gaseous SbCl (name: antimony monochloride) was studied in ωB97M-V//ωB97X-D3(BJ), where its antimony 5p content of the orbital vacated by vertical electron removal equals 87 %, its chlorine 3p content of the orbital vacated by vertical electron removal equals 11 % and its root-mean-square radius of the orbital emptied on vertical ionisation equals 1.8 angstrom. gaseous SbEt (name: ethylantimony) was studied in ωB97M-V//ωB97X-D3(BJ), where its antimony 5p content of the orbital vacated by vertical electron removal equals 96 % and its root-mean-square radius of the orbital emptied on vertical ionisation equals 1.7 angstrom. Within ωB97M-V//ωB97X-D3(BJ), gaseous SbMe2(NCO) (name: (isocyanato)dimethylantimony) is found to have an antimony 5p content of the orbital vacated by vertical electron removal of 45 %, a carbon 2p content of the orbital vacated by vertical electron removal of 16 %, an antimony 5s content of the orbital vacated by vertical electron removal of 15 %, a nitrogen 2p content of the orbital vacated by vertical electron removal of 12 %, an oxygen 2p content of the orbital vacated by vertical electron removal of 5 % and a hydrogen 1s content of the orbital vacated by vertical electron removal of 4 %. gaseous Sb(SiMe3)3 (name: tris(trimethylsilyl)antimony) was studied in ωB97M-V//ωB97X-D3(BJ), where its antimony 5p content of the orbital vacated by vertical electron removal equals 71 %, its silicon 3p content of the orbital vacated by vertical electron removal equals 8 %, its carbon 2p content of the orbital vacated by vertical electron removal equals 8 %, its antimony 5s content of the orbital vacated by vertical electron removal equals 8 % and its root-mean-square radius of the orbital emptied on vertical ionisation equals 2.1 angstrom. Within ωB97M-V//ωB97X-D3(BJ), gaseous SbH2(iPr) (name: dihydrido(isopropyl)antimony) is found to have an antimony 5p content of the orbital vacated by vertical electron removal of 60 %, a carbon 2p content of the orbital vacated by vertical electron removal of 18 %, an antimony 5s content of the orbital vacated by vertical electron removal of 11 %, a hydrogen 1s content of the orbital vacated by vertical electron removal of 9 % and a root-mean-square radius of the orbital emptied on vertical ionisation of 1.9 angstrom. gaseous SbFBr (name: bromofluoroantimony) was studied in ωB97M-V//ωB97X-D3(BJ), where its antimony 5p content of the orbital vacated by vertical electron removal equals 80 %, its bromine 4p content of the orbital vacated by vertical electron removal equals 12 %, its fluorine 2p content of the orbital vacated by vertical electron removal equals 5 % and its root-mean-square radius of the orbital emptied on vertical ionisation equals 1.8 angstrom.